{"compound": "Sn3CaSe2S2", "space_group": "P4/mmm, #123", "method": "PBE", "remark": "doubtful: the cell and its end members may not have kept one structure", "energy of mixing from CaSn3Se4 and CaSn3S4 in the Pm-3m structure [meV/atom]": 18.15}